crystal, space group, system, method, formation energy at the VBM for charge state 0 [eV], formation energy at the VBM for charge state -1 [eV]
tetragonal BaLa₂PdO₅, No. 127, "N-on-O substitution (N(O)), Wyckoff position 8k (0.36, 0.86, 0.24), at the defect's most favourable chemical potential limit", r2SCAN with HSE06 band edges, 3.37, 5.21